Within ωB97M-V//ωB97X-D3(BJ), the gas-phase ion-pair formation e⁻ + Mo(OMe) → Mo⁺ + OCH3⁻ + e⁻ (remark: not checked against measurements) is found to have a reaction threshold energy from thermochemistry at 0 K of 8.46 eV.
Within B2GP-PLYP-D3(BJ)//ωB97X-D3(BJ), the gas-phase dissociative electron attachment e⁻ + i-C3F7CN → (CF3)2CCN⁻ + F (parent molecule: heptafluoroisobutyronitrile) (remark: not checked against measurements) is found to have a reaction threshold energy from thermochemistry at 0 K of 0.46 eV.
gas-phase ion-pair production with cation rearrangement (e⁻ + ZrCl$_{3}$(OSiH$_{3}$) → ZrCl$_{3}$⁻ + SiH$_{3}$O⁺ + e⁻) was studied in ωB97M-V//ωB97X-D3(BJ) (remark: not checked against measurements; a ground state's spin is unsure), where its reaction threshold energy from thermochemistry at 0 K equals 10.36 eV.
the gas-phase dissociative ionization e⁻ + NiPr → iPr⁺ + N + 2 e⁻ (parent molecule: isopropylnitrene) was studied in r²SCAN-D4//ωB97X-D3(BJ) (remark: not checked against measurements), where its reaction threshold energy from thermochemistry at 0 K equals 10.43 eV.